DFT results

When BaAg2Al (R-3m) is calculated with r2SCAN, the 5p orbital population per Ba atom (occupied states) is 6.0, the barium 5p band centre (filled states only, Fermi level at zero) is -14.15 eV, the 4d orbital population per Ag atom (occupied states) is 9.8, the silver 4d band centre (filled states only, Fermi level at zero) is -5.20 eV, the 3p orbital population per Al atom (occupied states) is 3.0 and the aluminum 3p band centre (filled states only, Fermi level at zero) is -2.07 eV.
When LaNbPt2Sn2 (Pmn2_1) is calculated with r2SCAN, the 5d orbital population per Pt atom (occupied states) is 8.8, the DOS-weighted average of E − E_VBM over occupied Pt 5d states is -3.92 eV, the 5s orbital population per Sn atom (occupied states) is 1.4, the DOS-weighted average of E − E_VBM over occupied Sn 5s states is -7.59 eV, the 5p orbital population per Sn atom (occupied states) is 2.9 and the DOS-weighted average of E − E_VBM over occupied Sn 5p states is -2.70 eV.
We ran r2SCAN on Ag4AuGa4 (I4/mmm) and found that its 4p orbital population per Ga atom (occupied states) is 2.2 and its gallium 4p band centre (filled states only, Fermi level at zero) is -4.08 eV.
When La8Bi3AsTe4 (R-3m) is calculated with r2SCAN+rVV10, the 5d orbital population per La atom (occupied states) is 2.1, the 4f orbital population per La atom (occupied states) is 0.2, the lanthanum 4f band centre (filled states only, Fermi level at zero) is -1.99 eV, the 6s orbital population per Bi atom (occupied states) is 1.5, the bismuth 6s band centre (filled states only, Fermi level at zero) is -10.88 eV and the 6p orbital population per Bi atom (occupied states) is 3.7.
When Nb3S4 (C2/m) is calculated with r2SCAN, the 4d orbital population per Nb atom (occupied states) is 4.1, the niobium 4d band centre (filled states only, Fermi level at zero) is -3.03 eV, the 3p orbital population per S atom (occupied states) is 4.5 and the sulfur 3p band centre (filled states only, Fermi level at zero) is -4.48 eV.
When Cs2KNp3O12 (R-3m) is calculated with r2SCAN, the 5p orbital population per Cs atom (occupied states) is 5.9, the DOS-weighted average of E − E_VBM over occupied Cs 5p states is -6.52 eV, the 3p orbital population per K atom (occupied states) is 6.0, the DOS-weighted average of E − E_VBM over occupied K 3p states is -11.81 eV, the 6d orbital population per Np atom (occupied states) is 1.7 and the DOS-weighted average of E − E_VBM over occupied Np 6d states is -3.48 eV.
When Pr2Ni12As7 (P-6) is calculated with r2SCAN, the 5d orbital population per Pr atom (occupied states) is 2.5, the praseodymium 5d band centre (filled states only, Fermi level at zero) is -3.15 eV, the 3d orbital population per Ni atom (occupied states) is 8.9, the nickel 3d band centre (filled states only, Fermi level at zero) is -2.02 eV, the 4s orbital population per As atom (occupied states) is 1.6 and the arsenic 4s band centre (filled states only, Fermi level at zero) is -12.42 eV.
We ran r2SCAN on La3Ni2 (C2/m) and found that its 5d orbital population per La atom (occupied states) is 2.3, its lanthanum 5d band centre (filled states only, Fermi level at zero) is -1.63 eV, its 4f orbital population per La atom (occupied states) is 0.2, its lanthanum 4f band centre (filled states only, Fermi level at zero) is -1.44 eV, its 3d orbital population per Ni atom (occupied states) is 8.8 and its nickel 3d band centre (filled states only, Fermi level at zero) is -1.93 eV.
When HfIrPt (Cmcm) is calculated with r2SCAN, the 5d orbital population per Hf atom (occupied states) is 3.0, the hafnium 5d band centre (filled states only, Fermi level at zero) is -3.38 eV, the 5d orbital population per Ir atom (occupied states) is 8.0, the iridium 5d band centre (filled states only, Fermi level at zero) is -2.95 eV, the 5d orbital population per Pt atom (occupied states) is 8.9 and the platinum 5d band centre (filled states only, Fermi level at zero) is -3.83 eV.
When Mn2Fe5SiB2 (P4/mbm) is calculated with r2SCAN, the 2p orbital population per B atom (occupied states) is 2.8 and the boron 2p band centre (filled states only, Fermi level at zero) is -4.71 eV.
When MnTi5(PO4)6 (P1) is calculated with r2SCAN+U, the 3d orbital population per Mn atom (occupied states) is 5.2, the DOS-weighted average of E − E_VBM over occupied Mn 3d states is -2.53 eV, the 3d orbital population per Ti atom (occupied states) is 2.0, the DOS-weighted average of E − E_VBM over occupied Ti 3d states is -4.08 eV, the 3p orbital population per P atom (occupied states) is 1.0 and the DOS-weighted average of E − E_VBM over occupied P 3p states is -7.53 eV.
When In2Ga2Sn (P4/mbm) is calculated with r2SCAN, the 5s orbital population per In atom (occupied states) is 1.3, the indium 5s band centre (filled states only, Fermi level at zero) is -4.32 eV, the 5p orbital population per In atom (occupied states) is 1.5, the indium 5p band centre (filled states only, Fermi level at zero) is -3.97 eV, the 4s orbital population per Ga atom (occupied states) is 1.3 and the gallium 4s band centre (filled states only, Fermi level at zero) is -5.70 eV.